## BiAgSr(0 0 1) slab [Pnma], thickness t = 12.7 Å
DFT-r2SCAN results
remark: doubtful
vacuum work function: 2.43 eV

## Sn7SiC4Ge4 [Cm]
DFT-PBEsol results
E_form: 0.50 eV/atom

## FeWV2(1 1 0) slab [Fm-3m], thickness t = 6.2 Å
r²SCAN+rVV10 results
remark: doubtful: the reference from which the result counts may be unsound
surface energy γ: 2.98 J m-2

## AlBa2LiS4(0 0 1) slab [P21/m], thickness t = 15.6 Å
DFT-PBEsol results
electron affinity: 1.85 eV

## AlAu5, thin (10-10)-oriented layer, thickness ≈ 13 Å, indexed as {11-20} in the underlying hexagonal cell, Cu substituted for the outermost Au
HISS results
vacuum work function: 4.59 eV

## GaIn2Mg6 [P-62m], neutral C interstitial, 27 atoms/cell
vdW-DF-cx results
remark: doubtful
N(E) within ~0.4 eV of EF: 0.351 states/eV per atom

## MnPrSi [P4/nmm]
DFT-HSE06 results
magnetic moment per atom: 1.48 μB per atom

## Ni3Mn(0001) slab [R-3m], thickness t = 10.1 Å
PET-OMat-S (machine-learned potential) results
surface energy γ: 2.01 J m-2